formula, space group, theory, remark, total energy with respect to the I-42m-ordered phase [meV atom⁻¹]
AgCd2GaO4, "Aem2, #39", LDA, doubtful: it includes the strain energy of another functional's geometry, 24.52